First-principles data

When Zr3Ti3Sn2 in P-3m1 (2 + 2 superlattice) is calculated with DFT-PBEsol, the volume is 19.4 Å³ per atom.